[DFT-HSE06] low quartz (silica), O vacancy neighboring Hf replacing Si (V_O–Hf_Si), charge +1, spin 1/2, about C1 symmetry, nucleus: O with 2 Si at 1.59 to 1.65 Å, 1.59 Å from the atom with the most spin (remark: this charge is never the stable one): ¹⁷O Fermi contact term = -57.0 MHz, ¹⁷O dipolar hyperfine coupling T (A∥ = a_iso + 2T) = -12.6 MHz, eQV_zz/h at the ¹⁷O nucleus = -5.17 MHz, EFG asymmetry parameter η = 0.14, local spin population from Voronoi analysis = 0.078 electrons, s-orbital spin population in the atom's PAW sphere = 0.007 electrons
[PBEsol on HSE06 geometries] monoclinic hafnium oxide (P2₁/c, No. 14), Au replacing Hf (Au_Hf), charge +2, spin 1/2, about C1 symmetry, nucleus: O with 4 Hf at 2.15 to 2.24 Å, 2.52 Å from the atom with the most spin: ¹⁷O Fermi contact term = -4.41 MHz, ¹⁷O dipolar hyperfine coupling T (A∥ = a_iso + 2T) = -6.20 MHz, eQV_zz/h at the ¹⁷O nucleus = -0.49 MHz, local spin population from Voronoi analysis = 0.037 electrons